* Ag2CdGeSe2S2 (space group P1): HSE calculated smallest direct gap 1.536 eV